HfTiNbC3 (Imm2) by r2SCAN => mean atomic volume 11.3 Å3/atom
HgCu3TeI3 (R3m) by r2SCAN => mean atomic volume 29.7 Å3/atom
ScCo2Si2 (I4/mmm) by r2SCAN => crystallographic density Dx 5.43 g cm⁻³, E_compound − E_competing phases -58 meV per atom, crystal binding energy relative to isolated atoms 5.28 eV/atom, N(EF) 0.42 per eV per atom
KNiCu5AlAs2 (R3m) by r2SCAN => crystallographic density Dx 6.18 g cm⁻³, E_compound − E_competing phases 13 meV per atom, crystal binding energy relative to isolated atoms 3.71 eV/atom, N(EF) 0.21 per eV per atom
Be2B2PN5 (C2) by r2SCAN => K0 287 GPa
BeReLaB3 (Pbam) by r2SCAN => crystallographic density Dx 8.44 g cm⁻³, E_compound − E_competing phases 143 meV per atom, crystal binding energy relative to isolated atoms 6.01 eV/atom
NiTeO3 (Pnma) by r2SCAN+U => K0 114 GPa
Re4Ta6BaAs4 (P4/mmm) by r2SCAN+rVV10 => magnetic moment 0.00 μB per atom